Calculations on CuCsAs (space group C2/m, monoclinic) with r2SCAN+rVV10 (remark: metallic, and in good metals electrons carry most of the heat) yield a ratio of bulk to shear moduli (K/G) of 2.03, a longitudinal wave velocity of 2.89 km s⁻¹, a shear wave velocity of 1.58 km s⁻¹, a Debye-averaged speed of sound of 1.76 km s⁻¹, a θ$_{D}$ of 168 K and a minimum lattice contribution to the thermal conductivity of 0.35 W/(m K).
Calculations on Ag$_{2}$Ca$_{6}$N (space group P2$_{1}$/c, monoclinic) with r2SCAN meta-GGA (remark: metallic, and in good metals electrons carry most of the heat) yield a ratio of bulk to shear moduli (K/G) of 2.22, a longitudinal wave velocity of 4.03 km s⁻¹, a shear wave velocity of 2.14 km s⁻¹, a Debye-averaged speed of sound of 2.39 km s⁻¹, a θ$_{D}$ of 234 K and a minimum lattice contribution to the thermal conductivity of 0.50 W/(m K).
With r2SCAN meta-GGA, we obtain for Fe$_{6}$V$_{7}$ (space group R$\bar{3}$m, rhombohedral) (remark: metallic, and in good metals electrons carry most of the heat) a ratio of bulk to shear moduli (K/G) of 1.89, a longitudinal wave velocity of 6.58 km s⁻¹, a shear wave velocity of 3.66 km s⁻¹, a Debye-averaged speed of sound of 4.08 km s⁻¹, a θ$_{D}$ of 526 K and a minimum lattice contribution to the thermal conductivity of 1.5 W/(m K).
Calculations on Zr$_{3}$C$_{2}$ (space group Fddd, orthorhombic) with r2SCAN meta-GGA (remark: metallic, and in good metals electrons carry most of the heat) yield a ratio of bulk to shear moduli (K/G) of 1.45, a longitudinal wave velocity of 7.04 km s⁻¹, a shear wave velocity of 4.22 km s⁻¹, a Debye-averaged speed of sound of 4.67 km s⁻¹, a θ$_{D}$ of 554 K and a minimum lattice contribution to the thermal conductivity of 1.4 W/(m K).
Calculations on AgGe$_{2}$As$_{3}$ (space group Cc, monoclinic) with r2SCAN meta-GGA (remark: metallic, and in good metals electrons carry most of the heat) yield a ratio of bulk to shear moduli (K/G) of 2.22, a longitudinal wave velocity of 4.30 km s⁻¹, a shear wave velocity of 2.28 km s⁻¹, a Debye-averaged speed of sound of 2.55 km s⁻¹, a θ$_{D}$ of 263 K and a minimum lattice contribution to the thermal conductivity of 0.59 W/(m K).
Calculations on Cu$_{2}$RhLa (space group Pmmn, orthorhombic) with r2SCAN meta-GGA (remark: metallic, and in good metals electrons carry most of the heat) yield a ratio of bulk to shear moduli (K/G) of 3.39, a longitudinal wave velocity of 3.91 km s⁻¹, a shear wave velocity of 1.80 km s⁻¹, a Debye-averaged speed of sound of 2.03 km s⁻¹, a θ$_{D}$ of 231 K and a minimum lattice contribution to the thermal conductivity of 0.61 W/(m K).
With r2SCAN meta-GGA, we obtain for NiTaP (space group Pnma, orthorhombic) (remark: metallic, and in good metals electrons carry most of the heat) a ratio of bulk to shear moduli (K/G) of 2.35, a longitudinal wave velocity of 5.75 km s⁻¹, a shear wave velocity of 3.00 km s⁻¹, a Debye-averaged speed of sound of 3.35 km s⁻¹, a θ$_{D}$ of 427 K and a minimum lattice contribution to the thermal conductivity of 1.2 W/(m K).
With r2SCAN meta-GGA, we obtain for Rb3(O2)2F (space group Immm) a ratio of bulk to shear moduli (K/G) of 2.29, a longitudinal wave velocity of 3.34 km s⁻¹, a shear wave velocity of 1.76 km s⁻¹, a Debye-averaged speed of sound of 1.96 km s⁻¹, a θ$_{D}$ of 213 K and a minimum lattice contribution to the thermal conductivity of 0.51 W/(m K).